DFT results

## Mg2Sn3Ge3O8 in Pm
PBE results
remark: doubtful: it includes the strain energy of another functional's geometry
energy relative to the composition-weighted average of MgSn3O4 and MgGe3O4 in their P21/m forms: 5.372 meV per atom